Calculated properties

DFT (r2SCAN) run on ordered ScSe0.75S0.25 [Cmmm, no. 65] finished: phonon energy below which half of the resistivity at 77 K lies = 12 meV
DFT (r2SCAN) run on Al4W [Cm, no. 8] finished: mean phonon frequency (W) = 148 cm-1, mean phonon frequency (Al) = 271 cm-1